Formula  Space group  Functional  Atomic volume [Å³/atom]
Tb2Co3Ga9  Cmcm  r²SCAN  15.4